| Crystal | Space group | System | Functional | Result |
|---|---|---|---|---|
| As4Ga6NSb | Cm | H_{i}^× center, supercell size: 36 atoms, reference: pure elements | r²SCAN+D3(BJ) | ΔE_f -0.4 eV |
| Na2Ni2S4Ti | P-1 | Co_{Ni} center, substitution level 1/6 | PBEsol | density of states within about 0.4 eV of the Fermi energy 0.579 states/eV per atom; spin polarisation near the Fermi level -14.54 %; net spin magnetic moment per cell 2.827 μB; largest on-site spin moment 1.297 μB |
| Ba2LaTaO6 | R-3 | neutral La-on-Ba antisite, 30-atom cell, from the pure elements | r2SCAN | ΔE_f 0.9 eV |
| CsNa2S4Ta(100) surface | I-42m | t_film = 14.4 Å | HSE06 | computed electronic band gap 3.3 eV |